* Mn5SnO12 (space group #12): r2SCAN+U+rVV10 shifted to the HSE06 gap onset of direct absorption at 1 per μm 3.27 eV, calculated onset above band gap 0.24 eV, onset of direct absorption at 10 per μm 3.51 eV, direct absorption at 589 nm 0.00 per μm, efficiency of an ideal solar cell 0.5 μm thick by direct absorption 2.3 %
* Rb3BaNi2F9 (space group #164): r2SCAN+U shifted to the HSE06 gap onset of direct absorption at 1 per μm 6.63 eV, calculated onset above band gap 0.20 eV, onset of direct absorption at 10 per μm 6.71 eV, direct absorption at 589 nm 0.00 per μm, efficiency of an ideal solar cell 0.5 μm thick by direct absorption 0.0 %